Calculated properties

## w-BN (P63mc), -2.4% uniaxial strain along [1-100]
GW (G0W0@PBEsol) results
theoretical band gap Eg: 6.54 eV
measured: unstrained BN (hexagonal, P63/mmc): band gap 5.9 eV

## AgCl₄In (C2/m, No. 12), under biaxial strain of -0.75% in the (100) plane
PBE+D3(BJ) results
cell parameter a: 11.90 Å
b: 3.790 Å
lattice parameter c: 6.763 Å
crystal density: 4.060 g/cm^3
average nearest-neighbour interatomic distance: 2.559 Å
shortest bond length from In to its first coordination sphere: 2.475 Å

## Mg₂O₄Ti (P3̄m1, No. 164), constrained to the Mg₂SiO₄ lattice
MACE-MPA-0 (machine-learned potential) results
lowest zone-center optical phonon frequency (negative if imaginary): 90.80 cm-1

## C₂O₆Sn (C2, No. 5)
PBEsol results
average volume per atom: 9.9 A^3/atom

## K₄S₄Sn (P4̄3m, No. 215), (001) plane strained biaxially by +1.5%, remaining dimensions unchanged
PBE results
average nearest-neighbour interatomic distance: 2.803 Å
shortest bond length from Sn to its first coordination sphere: 2.438 Å
longest Sn bond length in the first coordination shell: 2.438 Å

## Co₆Pd (C2/m, No. 12), under biaxial strain of -2.4% in the (001) plane
PET-OMat-S (machine-learned potential) results
average volume per atom: 11.3 A^3/atom

## ordered Ga₁.₅Al₀.₅O₃ (Cm, No. 8), ε_[001] = -1.5%, uniaxial
PBEsol results
longest Ga bond length in the first coordination shell: 2.082 Å
average Poisson strain: 0.497 %

## Bi₂Cl₈S₂Zn₃ (C2/m, No. 12), (001) plane strained biaxially by -1.5%, remaining dimensions unchanged
MACE-MPA-0+D3(BJ) (machine-learned potential) results
energy relative to the unstrained structure: 3.056 meV/atom
half-trace of the in-plane stress tensor (compression negative): -1.432 GPa

## TaNb2WC2 (P3m1)
MACE-MPA-0 (machine-learned potential) results
average volume per atom: 13.6 A^3/atom

## In2Ge2O7 (Fd-3m), +2.4% uniaxial strain along [111], other dimensions held
PBE+D3 results
theoretical minimum vertical band gap: 0.906 eV
measured: unstrained In2Ge2O7 (C2/m): band gap 4.43 eV

## ordered Hf₀.₅Zr₀.₅O₂ (P4̄m2, No. 115), under biaxial strain of +2% in the (001) plane
PBEsol results
cell parameter a: 3.641 Å
lattice parameter c: 5.115 Å
crystal density: 8.174 g/cm^3
average nearest-neighbour interatomic distance: 2.086 Å
shortest bond length from Zr to its first coordination sphere: 2.091 Å
longest Zr bond length in the first coordination shell: 2.091 Å

## NbVNi6 (C2/m)
PBEsol results
shortest bond length from Nb to its first coordination sphere: 2.547 Å
longest Nb bond length in the first coordination shell: 2.566 Å